Compound  Symmetry  Case  Theory  Remark  Result
monoclinic hafnium(IV) oxide  No. 14  defect pair of C substituting for O and a vacancy on the O sublattice, on O bonded to 3 Hf at 2.08 Å on average and O bonded to 3 Hf at 2.08 Å on average, magnetization 1 μB per cell at charge +3 and 0 μB per cell at charge +2, not the lowest-energy form at charge +2  DFT-HSE06  it has rearranged away from the named sites; one charge is never the lowest (negative U); the host also self-traps holes; such values missed their lab check  emission width at 0 K (hole capture at charge +2) 0.52 eV
initially unpassivated iridium (100) surface with chlorine adsorbed to an areal density of 10.2 atoms/nm²  -  1.18 nm² slab cell  r²SCAN+rVV10  -  number of broken back bonds in the cell 0
amorphous In-Ga-Zn-O (In:Ga:Zn = 1:4:1)  -  Zn atom (neighbours O at 1.88, 2.03, 2.03 and 2.15 Å; nearest metal Ga at 2.82 Å; 2.36 Å from the defect) at an O vacancy (charge +2; the missing O was bonded to 1 Ga and 2 Zn; nearest metals Ga at 2.2 Å, Zn at 2.4 Å, Zn at 2.6 Å, Ga at 3.2 Å and Ga at 3.5 Å)  LAK ΔSCF on r²SCAN geometries  not checked against measurements; a learned potential made the glass; includes a lasting rearrangement of the glass; without the cell's charged background, about 0.2 eV higher per unit of positive charge  core-level Zn 2p binding-energy shift (relative to its element's mean in the defect-free film) 1.04 eV
RuAl  Pm-3m  Hf migration by the vacancy mechanism, starting from Hf on Ru's site and a vacancy of Ru, whose lowest pair has Hf moved to Al's site, rich limits set by the pure elements or spontaneous vacancies, ignoring other compounds  optB86b-vdW on r²SCAN geometries  the same calculation in r2SCAN missed its lab check; an upper bound; diffusion in real samples may be far faster  activation energy of diffusion with equilibrium vacancies (Ru-rich) 3.81 eV; activation energy of diffusion with equilibrium vacancies (Al-rich) 2.55 eV
gaseous thiophene  -  C atom (bonded to H and 2 C; one of 2 alike), isolated, in vacuum  all-electron r²SCAN ΔSCF on r²SCAN+rVV10 geometries  -  core-level C 1s binding-energy shift (relative to C bonded to 4 H in gaseous CH4) -0.42 eV
amorphous In-Zn oxide (In:Zn = 5:1)  -  O atom (bonded to 3 In; 3.74 Å from the defect) at interstitial H (charge -1; as a hydroxyl; nearest metals In at 2.6 Å, In at 2.8 Å, In at 2.8 Å, In at 2.8 Å and In at 2.8 Å)  DFT-r2SCAN  such values missed their lab check; a learned potential made the glass; it may ionize in a larger cell; metals trap two of the electrons, and in HSE06 such forms are almost never as stable as charge +1; includes a lasting rearrangement of the glass; the sign means little, as η is near 1  quadrupole coupling C_Q of ¹⁷O -2.54 MHz; field-gradient asymmetry η 0.93
amorphous In-Ga-Zn-O (In:Ga:Zn = 2:1:1)  -  Ga atom (bonded to 4 O at 1.81 to 1.89 Å), quenched sample no. 8, free of defects  LAK on r²SCAN geometries  such values missed their lab check; a learned potential made the glass  quadrupole coupling C_Q of ⁷¹Ga -25.6 MHz
β-Si3N4  P63/m  C on Si's site next to Hf on Si's site, net spin 0 μB at charge -2 and 1 μB at charge -3  DFT-HSE06  it has rearranged away from the named sites; such values missed their lab check  emission width at 0 K (hole capture at charge -3) 0.62 eV
uncovered (0001) face of ruthenium  -  band of the up-and-down vibration of H bonded to three Ru (one mode per cell) at the reacting site after the step Et* → CH2=CH2* + H* (earlier: Et is adsorbed alone), 1.0 nm² per periodic cell  rev-vdW-DF2  such values missed their lab check in r2SCAN+rVV10; the product may have lower forms  harmonic wavenumber 1106 cm-1
Mo3Si  Pm-3n  Ta migration by the vacancy mechanism, on Mo's site, paired with a vacancy of Mo, rich limits set by the pure elements or spontaneous vacancies, ignoring other compounds  RPBE on r²SCAN geometries  the same calculation in r2SCAN missed its lab check; an upper bound; diffusion in real samples may be far faster  activation energy of diffusion with equilibrium vacancies (Mo-rich) 5.04 eV; activation energy of diffusion with equilibrium vacancies (Si-rich) 4.63 eV
zirconium disilicide  No. 63  P(i) migration, in its equilibrium configuration P kicks out a host Si atom and occupies its site  r²SCAN+rVV10 on rescaled r²SCAN geometries  not checked against measurements; a lower path may have been missed  migration barrier for diffusion within the (010) plane (without zero-point energy) 1.16 eV; migration barrier for diffusion within the (010) plane (with zero-point energy from r2SCAN) 1.14 eV
a-InGaO (In:Ga = 1:1)  -  O atom (bonded to 2 In and 2 Ga; 2.65 Å from the defect) at an O vacancy with one H 4.3 Å away (charge -1; as H on metal; the missing O was bonded to 1 In and 2 Ga; the metals nearest to the vacant site are Ga at 1.6 Å, Ga at 1.7 Å, In at 1.8 Å, Ga at 2.7 Å and Ga at 4.2 Å)  HSE06 on r²SCAN geometries  such values missed their lab check; a learned potential made the glass; metals trap two of the electrons, and in HSE06 such forms are almost never as stable as charge +1  quadrupole coupling C_Q of ¹⁷O 2.48 MHz
clean Re(0001) single-crystal surface  -  ordered monolayer of the carboxylic acid C11H5F17O2 (R-COOH → RCOO* + ½ H2, R = 1H,1H,2H,2H-perfluorodecyl), Γ = 3.05 molecules nm⁻², 1/cell  BEEF-vdW on rev-vdW-DF2 geometries  this kind of calculation missed its lab check; such changes were mostly too negative  change in work function on coating 0.30 eV
product complex of the gas-phase protolysis Rh(EtCp)(CO)2 + HBr → RhBr(CO)2 + EtCpH  -  singlet; EtCpH: 1-ethylcyclopentadiene  ωB97X-D3(BJ)  -  entropy at 298 K and 1 bar relative to the separated reactants -141.3 J/(mol K); total Hirshfeld charge on the first reactant's atoms 0.28 e
clean Cu2O(111)  -  surface O atom (bonded to 3 Cu, and to Si of the adsorbate; level with the adsorbate-free surface's top heavy atom) beside reacted SiMe3Cl (split into C3H9Si (on Cu and O) and Cl (on Cu)), surface coverage 0.81 nm⁻²  r²SCAN on r²SCAN+rVV10 geometries  another termination may be more stable; the surface is metastable, as it has a lower form; includes a rearrangement of the slab; other products may be lower  Bader charge of O (ground state) -1.38 e; Bader charge of O (with the core hole, counting its charge) -0.88 e
cubic diindium trioxide  -  Er substituting for In, Wyckoff 24d, CN = 6 (O), d_avg = 2.19 Å  DD-RSH-CAM  -  distance from the Er atom to its nearest neighbour, O (charge 0) 2.21 Å; displacement of the Er atom from the lattice site (charge 0) 0.01 Å